Computed values

Calculations on the reaction BCl3* → BCl2* + Cl* on Ir(111) with harmonic transition-state theory on optB88-vdW//rev-vdW-DF2 (remark: the same calculation in rev-vdW-DF2 missed its lab check on barriers) yield a log10 of the forward rate constant in s⁻¹ at 200 °C of 12.1, a log10 of the forward rate constant in s⁻¹ at 300 °C of 12.2, a log10 of the forward rate constant in s⁻¹ at 400 °C of 12.4, a common logarithm of the rate constant of the back reaction in s⁻¹ per site, at 300 °C and unit coverages of 7.9 and a base-10 logarithm of the reactive sticking coefficient at 300 °C of 0.0.
Calculations on one added water molecule (whole or as two hydroxyls) in amorphous In-Ga-Zn oxide (In:Ga:Zn = 4:1:1) (charge 0, as two hydroxyls, with O bonded to In at 2.06 Å, In at 2.18 Å, and O bonded to Zn at 1.98 Å, In at 2.10 Å) with r2SCAN meta-GGA (remark: a learned potential made the glass) yield a highest harmonic LVM wavenumber of the defect in a rigid host of 2973 cm^-1 and an average net Bader charge on that O of -1.29 e.